Simulation summary

DFT (PBE) predicts that Zr2GeSiO8 (P-4m2) has a calculated band gap of 4.71 eV.
In the lab, unstrained CoFe (ordered CsCl type, Pm-3m) shows a saturation moment per atom of 2.5 μB (298 K, atomically ordered, approximate value). DFT (r2SCAN) gives B2 CoFe (+2% uniaxial strain parallel to [111]) a magnetic moment of 2.39 μB/atom.